Simulation summary

* Tl5S2I (I4/mcm): DFT-HSE06 calculated least direct gap 1.13 eV
* VLi₂O₂N (No. 63): DFT-HSE06 calculated least direct gap 3.73 eV
* CsH (P-6m2): DFT-HSE06 calculated least direct gap 3.58 eV [observed: CsH (Fm-3m): band gap 4.4 eV (at zero pressure)]
* Sc₂SeS₂ (No. 71): DFT-HSE06 calculated least direct gap 2.57 eV
* Zn4SbBr5 (Pmm2): DFT-HSE06 calculated least direct gap 1.21 eV
* SrGeSeS (No. 26): DFT-HSE06 calculated least direct gap 1.19 eV
* HoAl3(BO3)4 (R32): DFT-HSE06 (remark: 4f levels left out) calculated least direct gap 7.59 eV
* northupite (Na₃MgC₂O₆Cl): DFT-HSE06 calculated least direct gap 6.05 eV